tetragonal Al3Cr4 [#139]
functional: SCAN+rVV10
remark: doubtful
density of electronic states g(E) within roughly 0.4 eV on either side of the Fermi level: 0.329 states/eV per atom
spin polarization near the Fermi level: 35.38 %
maximum atom-resolved spin moment: 2.009 μB

tetragonal PdMo2V3 [#123]
functional: PBEsol
density of electronic states g(E) within roughly 0.4 eV on either side of the Fermi level: 1.014 states/eV per atom